| crystal | symmetry | case | method | workfunction [eV] |
|---|---|---|---|---|
| Ho3Pd3Ga8 | No. 71 | (001)-oriented surface | r²SCAN | 3.9 |
| Ti3Ni4Zn | No. 166 | (01-18)-oriented surface | r²SCAN | 4.2 |
| Ta4AlC3 MAX phase | - | (10-10)-oriented surface | r²SCAN | 3.8 |
| Ba3Bi5O12 | No. 230 | (110)-oriented surface | r²SCAN | 3.8 |